Computed values

Compound & Case & Functional & Remark & Mean static electronic polarisability [Å^3] \\
\hline
gaseous MoCp2 & name: bis(cyclopentadienyl)molybdenum & ωB97M-V without VV10//ωB97X-D3(BJ) & not checked against measurements & 20.5 \\
gaseous GaH2(NEtMe) & name: (ethylmethylamido)dihydridogallium & ωB97M-V without VV10//ωB97X-D3(BJ) & not checked against measurements & 11.8 \\
gaseous Co(PF3)2 & name: bis(trifluorophosphine)cobalt & ωB97M-V without VV10//ωB97X-D3(BJ) & not checked against measurements & 13.1 \\
gaseous TiCl2(NMe2)2 & name: dichlorobis(dimethylamido)titanium & ωB97M-V without VV10//ωB97X-D3(BJ) & not checked against measurements & 20.6 \\